DFT results

Calculations on AgBiSBr2 (Cmcm) with optB86b-vdW yield an enthalpy of formation of -0.49 eV/atom. Calculations on BaMg2F6 (Fd-3m, cubic) with r2SCAN yield an enthalpy of formation of -3.83 eV/atom. With r2SCAN, we obtain for Ni3Si (I-4) an enthalpy of formation of -0.36 eV/atom. Measurements on Ni3Si (Pm-3m) find a formation enthalpy of -149 kJ/mol, or -0.386 eV/atom (298 K). With PBE0, we obtain for Rb2PoF6 (Fm-3m) an enthalpy of formation of -2.52 eV/atom. With r2SCAN, we obtain for ZrIrP (P-62m) an enthalpy of formation of -1.19 eV/atom. With PBE, we obtain for CsTmZnTe3 (Cmcm, orthorhombic) an enthalpy of formation of -1.09 eV/atom. With PBE, we obtain for FeHf(BO3)2 (P-1, triclinic) an enthalpy of formation of -2.38 eV/atom. Calculations on Na2CoO3 (Cc) with r2SCAN yield an enthalpy of formation of -1.41 eV/atom. With r2SCAN+D4, we obtain for CuBr (copper monobromide) (P6_3/mmc, hexagonal) an enthalpy of formation of -0.26 eV/atom. Experiment gives CuBr (sphalerite, F-43m) a formation enthalpy of -25.1 kcal/mol, or -0.544 eV/atom (298 K). With optB86b-vdW, we obtain for NaSbO3 (sodium metaantimonate) (C2/m, monoclinic) an enthalpy of formation of -1.69 eV/atom. Calculations on Rb2KScF6 (R3, rhombohedral) with r2SCAN yield an enthalpy of formation of -3.55 eV/atom. With r2SCAN, we obtain for Eu2ZnH4Cl2 (P3, trigonal) an enthalpy of formation of -1.13 eV/atom. Calculations on Rb2CaNiF6 (P4/mmm) with r2SCAN+U yield an enthalpy of formation of -3.17 eV/atom. Calculations on BaWON2 (P3_1, trigonal) with r2SCAN yield an enthalpy of formation of -1.56 eV/atom. Calculations on Rb3La2Ta3O12 (P1, triclinic) with r2SCAN yield an enthalpy of formation of -3.05 eV/atom. With r2SCAN, we obtain for Cs4NiPtAs4 (C2/m) an enthalpy of formation of -0.60 eV/atom.